Computed values

We ran r2SCAN+rVV10 with HSE06 band edges on a ZnTe(110) [F-43m]/AlInAs2(112) [P-4m2] [zincblende (110)] junction, fit 2 (remark: not checked against measurements) and found that its ΔE_v (ZnTe relative to AlInAs2) is 0.01 eV and its ΔE_c (ZnTe relative to AlInAs2) is 0.64 eV.

When I-42d CdSnP2(100) on I-42d CdSnAs2(100), fit 2 is calculated with HSE06 (remark: not checked against measurements), the ΔE_v (CdSnP2 relative to CdSnAs2) is -0.41 eV and the ΔE_c (CdSnP2 relative to CdSnAs2) is 0.60 eV.

We ran r2SCAN+rVV10 on P42/nmc HfO2(001) on P42/mnm MnF2(100) and found that its separation work is 1.55 J/m2, its shortest distance across the interface is 2.00 Å and its interface dipole is 1.11 eV.

When a vertical PtSeTe/PtSe2 heterostructure of monolayers is calculated with r2SCAN+rVV10 with HSE06 band edges (remark: this method failed a lab check: barrier for holes), the ΔE_v (PtSe2 relative to PtSeTe) is -0.853 eV.